surface reaction SiH(CH₃)₃* → Si(CH₃)₃* + H* over Ru(0001) at a Me-amd coverage of 3.1 per nm², 1.59 nm² cell, Me-amd: N,N'-dimethylacetamidinate
functional: r²SCAN+rVV10//rev-vdW-DF2
remark: the same calculation in rev-vdW-DF2 missed its lab check on clean surfaces' barriers; the barrier may be too high, as the path starts above the reactants' lowest state; the clean surface's cell may differ in width; the clean surface's value is doubtful
energy of the transition state less that on the clean surface, both relative to the gas: 0.89 eV

LaAlO₃ (amorphous), one Ar atom, at one cell's bottleneck, in a ring of 3 Al, 2 La and 5 O atoms, centred 1.95 Å from the nearest atom of the undisturbed glass, closest contact Ar to O 2.56 Å
functional: PBE0-D3(BJ) on r²SCAN+rVV10 geometries
remark: not checked against measurements; a learned potential made the glass; bonds of the glass change
barrier to permeation (highest point of the easiest path through the glass, relative to the free gas): 2.71 eV
barrier to diffusion (highest point of the easiest path through the glass, relative to the lowest site): 1.89 eV

antipolar orthorhombic (Pbca) HfO₂ doped with 6.25 cat.% Sc, charge-compensated by oxygen vacancies on 1.56% of the O sites, clamped to the polar phase's (001) plane at +3% biaxial strain, in its own lowest orientation, one quasi-random Hf30Sc2O63 cell
functional: DFT-r2SCAN
remark: not checked against measurements
shortest edge of the pseudocubic cell: 4.898 Å
middle edge of the pseudocubic cell: 5.181 Å
longest edge of the pseudocubic cell: 5.397 Å

a-In–Ga–Zn–O with cation ratio In:Ga:Zn = 1:1:4, O atom (bonded to 1 In, 1 Ga and 2 Zn; 2.82 Å from the defect) at an O vacancy with one H 2.1 Å away (charge -1; as H on metal; the missing O was bonded to 1 Ga and 2 Zn; the metals nearest to the vacant site are Ga at 1.5 Å, Zn at 1.6 Å, Zn at 1.9 Å, Ga at 3.3 Å and Zn at 3.4 Å)
functional: DFT-r2SCAN
remark: such values missed their lab check; a learned potential made the glass; it may ionize in a larger cell; metals trap two of the electrons, and in HSE06 such forms are almost never as stable as charge +1
quadrupole coupling C_Q of ¹⁷O: 3.33 MHz
field-gradient asymmetry η: 0.51

SiH3Cl adsorbed on Ru/Si-terminated CsCl-type RuSi(110) precovered with 12.3 F per nm², 0.97 nm² cell
functional: rev-vdW-DF2
remark: the surface itself rearranges; the layer rearranges into a lower form than its reference; an adsorbed state may be short-lived; it may split as it lands; the layer has a lower arrangement that the search missed; may include a further rebuilding of the surface
net Bader charge on the adsorbate: 0.16 e
work function change on adsorption: -0.23 eV
highest harmonic wavenumber of the adsorbate: 2227 cm-1

Si on a Ru site at the Σ7 (321)[-111] symmetric tilt grain boundary of CsCl-structured RuAl, one solute atom per 1.00 nm²
functional: DFT-r2SCAN
remark: not checked against measurements
segregation energy from a substitutional site in bulk RuAl (negative if bound) (most stable site): -1.05 eV

cubic iridium [Fm-3m], Cr replacing Ir at the coherent twin interface with (111) twin plane
functional: PBEsol on r²SCAN geometries
remark: not checked against measurements; this method finds another magnetic state
segregation energy (on the site near the fault that is lowest in r2SCAN, but not in this method, negative if bound): -0.092 eV

Ge(110) with a monolayer of H (one on each outermost Ge atom), etch step Br2(g) → Br (on a further Ge) + Br (on the site's own Ge), with the surface's Ge-Ge and Ge-Ge parted, and Ge-H formed (the first reaction of Br2 near the Ge-Ge chain bond of (*Ge)(*GeH)2GeH), 1.36 nm² cell
functional: rev-vdW-DF2//r²SCAN+rVV10
remark: r2SCAN+rVV10 missed its lab check on barriers; another bond may react more easily
activation barrier (from the adsorbed state): 0.69 eV
transition-state energy (relative to the separated reactants): 0.28 eV
reverse barrier: 1.20 eV